With r2SCAN+rVV10, we obtain for the etch step (*Si)(*SiF)2SiF + H2O(g) → (*Si)(*SiF)2Si(OH) + HF(g) (H2O replacing F) on Si(110):F (1 F per top Si) (cell area 1.25 nm²) (remark: not checked against measurements) a pre-reaction adsorption energy (negative = favorable) of -0.43 eV, a reaction energy ΔEr (free reactants → free products) of 0.20 eV and a reaction energy before product desorption (relative to isolated reactants) of 0.32 eV.
With a mean-field microkinetic model on optB88-vdW//rev-vdW-DF2 (worse than guessing on published processes), we obtain for Ni2Al3 ALD (thermal, substrate: Al-terminated Ni2Al3(10-11), pulse 1: Ni(PF3)4, pulse 2: AlH3(N(CH3)3)) (doses: 10 Pa for 2 s then 100 Pa for 10 s, with 5 s purges) (remark: this model missed its lab check; the cycles deposit an excess of the co-reactant's metal; the co-reactant alone keeps depositing its own metal) a net growth per cycle of aluminum at a deposition temperature of 200 °C of 450000 atoms/nm² and a net growth per cycle of nickel at a deposition temperature of 200 °C of 0.00 atoms/nm².
With optB88-vdW//rev-vdW-DF2, we obtain for the reaction Ni(EtCp)2* → Ni(cyclo[C(CHCH3)CHCHCHCH])(EtCp)* + H* on Ni/Si-terminated NiSi(111) precovered with 3.9 I per nm² (supercell area of 1.54 nm²) (remark: the same calculation in rev-vdW-DF2 missed its lab check on clean surfaces' barriers; the layer rearranges into a higher form than its reference, and a lower one may exist; any barrier to entering the layer is left out) a TS energy vs. gas-phase reactant of -0.98 eV.
Calculations on an O atom (bonded to 1 Ga and 2 Zn; 3.30 Å from the defect) at an O vacancy with one H 3.4 Å away (charge -1; as H on metal; the missing O was bonded to 1 Ga and 3 Zn; the metals nearest to the vacant site are Zn at 1.5 Å, Ga at 1.6 Å, Zn at 2.8 Å, Zn at 3.3 Å and Zn at 3.4 Å) in amorphous InGaZnO_x (In/Ga/Zn molar ratio 1/1/2) with DFT (r2SCAN) (remark: not checked against measurements; a learned potential made the glass; metals trap two of the electrons, and in HSE06 such forms are almost never as stable as charge +1; without the cell's charged background, about 0.2 eV higher per unit of positive charge; with the core hole its sign may differ) yield an initial-state O 1s core-level shift (CLS) from the mean O binding energy in the defect-free film of -0.48 eV and an O 1s BE shift (initial state only, same atom, defective minus pristine) of -0.24 eV.
With DFT (r2SCAN), we obtain for the Mg_In-V_In complex in bixbyite indium sesquioxide (6-fold O-coordinated In site (mean distance 2.18 Å) and 6-fold O-coordinated In site (mean distance 2.19 Å), total magnetic moment 0 μB for q = -2 and 1 μB for q = -3, metastable configuration for q = -2) (remark: one charge is never the lowest (negative U); a lower electronic state was found; the pair isn't bound at some charges; one vibration describes it poorly; from an extrapolated curve; such values missed their lab check) a Huang–Rhys factor in charge state -3, starting from the geometry of charge state -2 of 110.
Calculations on Si dangling bond with two Si and one O back bonds near the Si(001)/HfO2 interface (0.6 Å into the Si from interface 2, the lower (001) face of Si against HfO2, total charge 0, reaction: Si• + HF → Si-F + H) with DFT (r2SCAN) (remark: one path at one site in one model; not checked against measurements) yield a reaction energy from isolated reactants to isolated products of -0.31 eV.
Calculations on the dissociation of adsorbed SiH3Cl into adsorbed SiH3 and Cl on the Si-terminated C54-TiSi2(111) surface precovered with 10.3 CH3/nm² (supercell area of 1.36 nm²) with r2SCAN+rVV10//rev-vdW-DF2 (remark: the same calculation in rev-vdW-DF2 missed its lab check on clean surfaces' barriers; the layer has a lower arrangement that the search missed; the surface itself rearranges; counts from the reactant's rearranged layer; the top may be too high, as its layer is in a higher form than the reactant's; may include a further rebuilding of the surface; the barrier may be too low, as DFT didn't follow the whole path) yield a TS energy vs. gas-phase reactant of 2.11 eV.
With optB88-vdW//rev-vdW-DF2, we obtain for the reaction SiH3CH3* → SiH2CH3* + H* on Si-terminated NiSi2(111) precovered with 15.6 Ni per nm² (1.15 nm² cell) (remark: not checked against measurements) a ΔEr (each adsorbed species calculated separately) of 0.03 eV.
Calculations on Be/Zr co-substituted GaN in the layered hexagonal phase, kept flat, with cation-site fractions of 16.7% and 16.7%, respectively (zero stress, one Ga32Be8Zr8N48 special quasirandom structure (SQS)) with DFT (r2SCAN) (remark: not checked against measurements) yield a lattice parameter a of 3.298 Å and a lattice parameter c of 4.819 Å.
With CCSD(T)//ωB97X-D3(BJ), we obtain for the gas-phase formation of Ti(OH)3I and HI from Ti(OH)2I2 and H2O by protonolysis (remark: the same calculation in ωB97M-V missed its lab check on transition metals' reaction enthalpies) an enthalpy change of the reaction at 298 K of 14.0 kJ/mol.
With DFT (r2SCAN), we obtain for Si3Ge (P-4m2) with a substitutional Te concentration of 3.8×10²⁰/cm³ (3.12% of Ge lattice sites) (ordered alloy, neutral dopants in a periodic supercell, undoped r2SCAN lattice parameters, without SOC) (remark: not checked against measurements) a change in energy on doping of the lowest level arising from the conduction band edge splitting of -0.244 eV, a CB-edge spectral weight in the lowest split level of 72 %, a change in energy on doping of the second-lowest level arising from the conduction band edge splitting of 0.208 eV and a spectral weight of the second-lowest level of the split conduction band edge of 21 %.
Calculations on missing O atom with H added, near the boundary of amorphous ZrO2 on amorphous Al2O3 (at a depth of 0.6 Å in amorphous ZrO2 from interface 1) with HISS (remark: one site in one model; the passivant doesn't stay bonded at the defect; a nearby site is lower; a lower state of another sort isn't counted; includes a wider rearrangement of the stack; its depth differs with its charge; the same calculation in HSE06 missed its lab check) yield an ε(+3/+1) − E_VBM, a-ZrO2 of 3.56 eV.